Calculated properties

We ran G0W0@ωB97X-D3(BJ)//ωB97X-D3(BJ) on gaseous AlMe3(PMe3) (name: trimethyl(trimethylphosphine)aluminium) (remark: not checked against measurements) and found that its binding energy of the occupied level numbered 2 from the HOMO, degenerate sets counted once is 9.5 eV, its binding energy of the occupied level numbered 3 from the HOMO, degenerate sets counted once is 12.7 eV, its binding energy of the occupied level numbered 4 from the HOMO, degenerate sets counted once is 12.7 eV, its binding energy of the occupied level numbered 5 from the HOMO, degenerate sets counted once is 12.7 eV, its binding energy of the occupied level numbered 6 from the HOMO, degenerate sets counted once is 13.0 eV and its binding energy of the occupied level numbered 7 from the HOMO, degenerate sets counted once is 13.0 eV.
When gaseous AlH2(NiPr2) (name: (diisopropylamido)dihydridoaluminium) is calculated with G0W0@ωB97X-D3(BJ)//ωB97X-D3(BJ) (remark: not checked against measurements), the binding energy of the occupied level numbered 2 from the HOMO, degenerate sets counted once is 10.8 eV, the binding energy of the occupied level numbered 3 from the HOMO, degenerate sets counted once is 11.2 eV, the binding energy of the occupied level numbered 4 from the HOMO, degenerate sets counted once is 11.8 eV, the binding energy of the occupied level numbered 5 from the HOMO, degenerate sets counted once is 12.1 eV, the binding energy of the occupied level numbered 6 from the HOMO, degenerate sets counted once is 12.7 eV and the binding energy of the occupied level numbered 7 from the HOMO, degenerate sets counted once is 13.7 eV.
When gaseous GaH2(OiPr) (name: dihydrido(isopropoxo)gallium) is calculated with G0W0@ωB97X-D3(BJ)//ωB97X-D3(BJ) (remark: not checked against measurements), the binding energy of the occupied level numbered 2 from the HOMO, degenerate sets counted once is 10.5 eV, the binding energy of the occupied level numbered 3 from the HOMO, degenerate sets counted once is 11.4 eV, the binding energy of the occupied level numbered 4 from the HOMO, degenerate sets counted once is 12.7 eV, the binding energy of the occupied level numbered 5 from the HOMO, degenerate sets counted once is 12.8 eV, the binding energy of the occupied level numbered 6 from the HOMO, degenerate sets counted once is 13.2 eV and the binding energy of the occupied level numbered 7 from the HOMO, degenerate sets counted once is 13.8 eV.
When gaseous In(tBu)3 (name: tris(tert-butyl)indium) is calculated with G0W0@ωB97X-D3(BJ)//ωB97X-D3(BJ) (remark: not checked against measurements), the binding energy of the occupied level numbered 2 from the HOMO, degenerate sets counted once is 11.0 eV, the binding energy of the occupied level numbered 3 from the HOMO, degenerate sets counted once is 11.4 eV, the binding energy of the occupied level numbered 4 from the HOMO, degenerate sets counted once is 11.6 eV, the binding energy of the occupied level numbered 5 from the HOMO, degenerate sets counted once is 13.0 eV, the binding energy of the occupied level numbered 6 from the HOMO, degenerate sets counted once is 13.4 eV and the binding energy of the occupied level numbered 7 from the HOMO, degenerate sets counted once is 13.6 eV.